{"formula": "Nb₂O₅", "sg": "Pbam", "xc": "MACE-MPA-0 (machine-learned potential)", "energy relative to the I4/mmm structure [meV/atom]": -55.73}